{"compound": "rhenium adatom on titanium (0001)", "method": "DFT (PBEsol)", "remark": "the program warned about an electronic state", "shortest distance to an Ti atom at the transition state of the lowest-barrier hop [Å]": 2.27, "adatom height at the transition state of the easiest hop, relative to the clean surface's outermost atom [Å]": 1.51, "magnitude of the adatom's Hirshfeld spin moment at the transition state of the lowest-barrier hop [μ_B]": 0.00}